First-principles data

Co2GeP [P21/c], (111) surface, no spin / r2SCAN / work function Φ 4.78 eV